Computed values

Within ωB97X-D3(BJ), gaseous AlS⁺ (triplet, cation of: aluminium monosulfide) is found to have a Hirshfeld partial charge on aluminum of 0.87 e, a Hirshfeld partial charge on sulfur of 0.13 e, a Hirshfeld ρs(Al) of 0.82 and a Hirshfeld ρs(S) of 1.18.
Within ωB97X-D3(BJ), gaseous Al(NMe2)2 (name: bis(dimethylamido)aluminium) is found to have a Hirshfeld partial charge on aluminum of 0.38 e, a Hirshfeld partial charge on each N(CH3)2 ligand of -0.19 e, a Hirshfeld ρs(Al) of 0.81 and a Hirshfeld (stockholder) spin population of each dimethylamido moiety of 0.09.
Within ωB97X-D3(BJ), gaseous AlH(tBu)⁻ (singlet, anion of: (tert-butyl)hydridoaluminium) is found to have a Hirshfeld partial charge on aluminum of -0.25 e, a partial charge (Hirshfeld) of the lone H on central Al of -0.26 e and a Hirshfeld charge q(tBu) of -0.49 e.
Within ωB97X-D3(BJ), gaseous AlMe3(py)⁻ (doublet, anion of: trimethyl(pyridine)aluminium) is found to have a Hirshfeld partial charge on aluminum of 0.45 e, a Hirshfeld charge per methyl ligand of -0.32 e, a Hirshfeld charge on the pyridine ligand of -0.50 e, a Hirshfeld ρs(Al) of 0.02, a Hirshfeld spin on each CH₃ ligand of 0 and a Hirshfeld spin population on the pyridine ligand of 0.97.
gaseous Al(iBu)2⁺ (singlet, cation of: diisobutylaluminium) was studied in ωB97X-D3(BJ), where its Hirshfeld partial charge on aluminum equals 0.66 e and its Hirshfeld charge on each isobutyl ligand equals 0.17 e.
Within ωB97X-D3(BJ), gaseous AlMe2(iPr)⁻ (doublet, anion of: isopropyldimethylaluminium) (remark: the ion is at best metastable) is found to have a Hirshfeld partial charge on aluminum of 0.10 e, a Hirshfeld charge per methyl ligand of -0.35 e, a Hirshfeld charge on the isopropyl group of -0.41 e, a Hirshfeld ρs(Al) of 0.72, a Hirshfeld spin on each CH₃ ligand of 0.08 and a Hirshfeld spin population on the isopropyl ligand of 0.12.
Within ωB97X-D3(BJ), gaseous AlMe3(NHMe2)⁺ (doublet, cation of: (dimethylamine)trimethylaluminium) is found to have a Hirshfeld partial charge on aluminum of 0.53 e, a minimum Hirshfeld partial charge on any one CH3 ligand of -0.12 e, a highest Hirshfeld charge on any one methyl ligand of 0.24 e, a Hirshfeld charge on the dimethylamine ligand of 0.47 e, a Hirshfeld ρs(Al) of 0.12 and a lowest methyl ligand spin population (Hirshfeld) of 0.05.
gaseous AlMeEt (name: ethyl(methyl)aluminium) was studied in ωB97X-D3(BJ), where its Hirshfeld partial charge on aluminum equals 0.39 e, its Hirshfeld charge on the CH₃ ligand equals -0.19 e, its charge on the ethyl moiety from Hirshfeld population analysis equals -0.19 e, its Hirshfeld ρs(Al) equals 0.76, its Hirshfeld-partitioned spin population of the methyl fragment equals 0.11 and its Hirshfeld spin population on the ethyl ligand equals 0.13.
gaseous Al(OiPr)3 (name: triisopropoxoaluminium) was studied in ωB97X-D3(BJ), where its Hirshfeld partial charge on aluminum equals 0.66 e and its Hirshfeld charge on each isopropoxo ligand equals -0.22 e.
gaseous AlF3(PMe3) (name: trifluoro(trimethylphosphine)aluminium) was studied in ωB97X-D3(BJ), where its Hirshfeld partial charge on aluminum equals 0.51 e, its Hirshfeld charge q(F) per atom equals -0.33 e and its Hirshfeld charge on the trimethylphosphine ligand equals 0.47 e.
Within ωB97X-D3(BJ), gaseous AlMeBr⁺ (singlet, cation of: bromo(methyl)aluminium) is found to have a Hirshfeld partial charge on aluminum of 0.89 e, a Hirshfeld charge on the CH₃ ligand of 0.06 e and a Hirshfeld partial charge on bromine of 0.05 e.
gaseous Al(SiMe3)Cl (name: chloro(trimethylsilyl)aluminium) was studied in ωB97X-D3(BJ), where its Hirshfeld partial charge on aluminum equals 0.23 e, its Hirshfeld charge on the trimethylsilyl ligand equals 0.01 e, its Hirshfeld partial charge on chlorine equals -0.25 e, its Hirshfeld ρs(Al) equals 0.70, its Hirshfeld spin population on the trimethylsilyl ligand equals 0.23 and its Hirshfeld ρs(Cl) equals 0.07.
Within ωB97X-D3(BJ), gaseous AlH2(OH2)⁺ (singlet, cation of: aquadihydridoaluminium) is found to have a Hirshfeld partial charge on aluminum of 0.78 e, a charge from Hirshfeld population analysis on each terminal H bound to the central Al of -0.10 e and a Hirshfeld charge on the aqua ligand of 0.41 e.
gaseous AlCl2(NEt2)⁺ (doublet, cation of: dichloro(diethylamido)aluminium) was studied in ωB97X-D3(BJ), where its Hirshfeld partial charge on aluminum equals 0.57 e, its Hirshfeld charge q(Cl) per atom equals -0.12 e, its stockholder (Hirshfeld) charge of the diethylamido ligand equals 0.66 e, its Hirshfeld ρs(Al) equals 0.03, its Hirshfeld spin population ρ_spin of each Cl equals 0.01 and its net Hirshfeld spin of the N(C2H5)2 fragment equals 0.94.
gaseous AlMe2(Me-amd) (name: (N,N'-dimethylacetamidinato)dimethylaluminium) was studied in ωB97X-D3(BJ), where its Hirshfeld partial charge on aluminum equals 0.49 e, its Hirshfeld charge per methyl ligand equals -0.23 e and its Hirshfeld charge on the N,N'-dimethylacetamidinato ligand equals -0.04 e.
Within ωB97X-D3(BJ), gaseous AlMe(Me-amd)⁺ (singlet, cation of: (N,N'-dimethylacetamidinato)(methyl)aluminium) is found to have a Hirshfeld partial charge on aluminum of 0.79 e, a Hirshfeld charge on the CH₃ ligand of -0.05 e and a Hirshfeld charge on the N,N'-dimethylacetamidinato ligand of 0.26 e.
Within ωB97X-D3(BJ), gaseous AlMe2(SiMe3)⁺ (doublet, cation of: dimethyl(trimethylsilyl)aluminium) is found to have a Hirshfeld partial charge on aluminum of 0.65 e, a Hirshfeld charge per methyl ligand of -0.06 e, a Hirshfeld charge on the trimethylsilyl ligand of 0.48 e, a Hirshfeld ρs(Al) of 0.27, a Hirshfeld spin on each CH₃ ligand of 0.07 and a Hirshfeld spin population on the trimethylsilyl ligand of 0.58.
gaseous AlH2(SMe) (name: dihydrido(methanethiolato)aluminium) was studied in ωB97X-D3(BJ), where its Hirshfeld partial charge on aluminum equals 0.45 e, its charge from Hirshfeld population analysis on each terminal H bound to the central Al equals -0.15 e and its Hirshfeld charge on the methanethiolato ligand equals -0.14 e.
Within ωB97X-D3(BJ), gaseous AlCl3(NMe3) (name: trichloro(trimethylamine)aluminium) is found to have a Hirshfeld partial charge on aluminum of 0.38 e, a Hirshfeld charge q(Cl) per atom of -0.24 e and a Hirshfeld charge on the trimethylamine ligand of 0.35 e.
Within ωB97X-D3(BJ), gaseous AlH2(NiPr2)⁻ (doublet, anion of: (diisopropylamido)dihydridoaluminium) (remark: the ion is at best metastable) is found to have a Hirshfeld partial charge on aluminum of -0.07 e, a charge from Hirshfeld population analysis on each terminal H bound to the central Al of -0.23 e, a Hirshfeld charge on the diisopropylamido ligand of -0.47 e, a Hirshfeld ρs(Al) of 0.76, a Hirshfeld spin population on each terminal H atom bonded to the central Al of 0.04 and a Hirshfeld spin population on the diisopropylamido ligand of 0.14.
gaseous Al(nPr)Cl⁺ (singlet, cation of: chloro(propyl)aluminium) was studied in ωB97X-D3(BJ), where its Hirshfeld partial charge on aluminum equals 0.77 e, its Hirshfeld charge on the propyl ligand equals 0.30 e and its Hirshfeld partial charge on chlorine equals -0.07 e.
gaseous AlH3⁻ (doublet, anion of: aluminium trihydride) was studied in ωB97X-D3(BJ), where its Hirshfeld partial charge on aluminum equals -0.26 e, its Hirshfeld charge q(H) per atom equals -0.25 e, its Hirshfeld ρs(Al) equals 0.88 and its Hirshfeld spin population ρ_spin of each H equals 0.04.
gaseous AlH(vinyl)⁻ (singlet, anion of: hydrido(vinyl)aluminium) was studied in ωB97X-D3(BJ), where its Hirshfeld partial charge on aluminum equals -0.27 e, its partial charge (Hirshfeld) of the lone H on central Al equals -0.27 e and its Hirshfeld charge on the vinyl group equals -0.46 e.
gaseous AlCl2(SH)⁺ (doublet, cation of: dichloro(sulfanyl)aluminium) was studied in ωB97X-D3(BJ), where its Hirshfeld partial charge on aluminum equals 0.65 e, its Hirshfeld charge q(Cl) per atom equals -0.07 e, its q_Hirshfeld(SH) equals 0.49 e, its Hirshfeld ρs(Al) equals 0.03, its Hirshfeld spin population ρ_spin of each Cl equals 0.02 and its Hirshfeld spin population on the sulfanyl ligand equals 0.93.
Within ωB97X-D3(BJ), gaseous Al(nBu)Cl2⁻ (doublet, anion of: butyldichloroaluminium) is found to have a Hirshfeld partial charge on aluminum of 0.10 e, a Hirshfeld charge on the butyl ligand of -0.39 e, a Hirshfeld charge q(Cl) per atom of -0.36 e, a Hirshfeld ρs(Al) of 0.76, a Hirshfeld spin population on the butyl ligand of 0.11 and a Hirshfeld spin population ρ_spin of each Cl of 0.07.
Within ωB97X-D3(BJ), gaseous Al(OMe)2⁺ (singlet, cation of: dimethoxoaluminium) is found to have a Hirshfeld partial charge on aluminum of 1.14 e and a Hirshfeld fragment charge of each methoxido ligand of -0.07 e.
Within ωB97X-D3(BJ), gaseous Al(NEt2) (name: (diethylamido)aluminium) is found to have a Hirshfeld partial charge on aluminum of 0.14 e and a stockholder (Hirshfeld) charge of the diethylamido ligand of -0.14 e.
gaseous AlMe3(py) (name: trimethyl(pyridine)aluminium) was studied in ωB97X-D3(BJ), where its Hirshfeld partial charge on aluminum equals 0.42 e, its Hirshfeld charge per methyl ligand equals -0.25 e and its Hirshfeld charge on the pyridine ligand equals 0.33 e.
Within ωB97X-D3(BJ), gaseous AlCl2(dmae)⁻ (doublet, anion of: dichloro(2-dimethylaminoethoxo)aluminium) (remark: the ion is at best metastable) is found to have a Hirshfeld partial charge on aluminum of 0.17 e, a Hirshfeld q_min(Cl) of -0.41 e, a highest q_Hirshfeld among the Cl atoms of -0.36 e, a Hirshfeld charge on the 2-dimethylaminoethoxo ligand of -0.40 e, a Hirshfeld ρs(Al) of 0.66 and a least positive Hirshfeld spin population of any chlorine atom of 0.06.
gaseous AlH3(thf)⁻ (doublet, in loosely held pieces, anion of: trihydrido(tetrahydrofuran)aluminium) was studied in ωB97X-D3(BJ) (remark: the ion is at best metastable), where its Hirshfeld partial charge on aluminum equals -0.19 e and its Hirshfeld ρs(Al) equals 0.84.
gaseous AlBr3⁻ (doublet, anion of: aluminium tribromide) was studied in ωB97X-D3(BJ), where its Hirshfeld partial charge on aluminum equals 0.07 e, its Hirshfeld charge q(Br) per atom equals -0.36 e, its Hirshfeld ρs(Al) equals 0.72 and its Hirshfeld spin population ρ_spin of each Br equals 0.09.
Within ωB97X-D3(BJ), gaseous AlOCl2⁻ (singlet, anion of: dichlorooxoaluminium) is found to have a Hirshfeld partial charge on aluminum of 0.40 e, a Hirshfeld partial charge on oxygen of -0.74 e and a Hirshfeld charge q(Cl) per atom of -0.33 e.